First-principles data

r2SCAN-L gives Pd5CuAs (P4/mmm, tetragonal) a DOS within ~0.4 eV of EF of 0.610 states/eV per atom.
HSE06 gives NiZnGa (P42/mmc) a DOS within ~0.4 eV of EF of 0.271 states/eV per atom.
optB88-vdW predicts that a neutral Ni monovacancy (V_Ni) in YNiAl4 (P2_1/m, monoclinic) (24-atom supercell) has a DOS within ~0.4 eV of EF of 0.342 states/eV per atom.
MGGAC predicts that a neutral Si vacancy in PdNi2Si2 (P4/mbm) (30-atom cell) has a DOS within ~0.4 eV of EF of 0.295 states/eV per atom.